Computed values

We ran harmonic transition-state theory on r2SCAN+rVV10//rev-vdW-DF2 on the reaction Mo((CH3)3CN)2(N(CH3)2)2* → Mo((CH3)3CN)2(N(CH3)2)* + N(CH3)2* on Mo(110) precovered with 3.4 N(CH3)2 per nm² (1.75 nm² of surface per periodic cell) (remark: the same calculation in rev-vdW-DF2 missed its lab check on clean surfaces' barriers; may be too fast, as any rise to the separated fragments isn't counted) and found that its log10 of the forward rate constant in s⁻¹ (200 °C) is 3.4, its log10 of the forward rate constant in s⁻¹ (300 °C) is 3.9, its log10 of the forward rate constant in s⁻¹ (400 °C) is 4.2 and its log10 of the reaction probability per collision from the gas (300 °C, if the layer doesn't block it) is -9.7.

When the gas-phase dissociation tBuCHO → tBu + HCO (parent molecule: 2,2-dimethylpropanal) is calculated with ωB97M-V//ωB97X-D3(BJ) (remark: not checked against measurements), the bond dissociation energy at 0 K is 3.40 eV.

We ran r2SCAN-D4//ωB97X-D3(BJ) on the gas-phase dissociative ionization e⁻ + MoCl(NH2) → Mo(NH2)⁺ + Cl + 2 e⁻ (remark: not checked against measurements) and found that its thermochemical threshold energy at 0 K is 11.24 eV.

We ran rev-vdW-DF2 on SiH3CH2CHCH2 adsorbed on Si-terminated PtSi(011) (axes b < a < c) and found that its zero-point energy change on adsorption is 0.04 eV, its net Bader charge on the adsorbate is -1.12 e, its work function change on adsorption (one adsorbate per 1.58 nm²) is -0.38 eV and its highest harmonic wavenumber of the adsorbate is 2986 cm-1.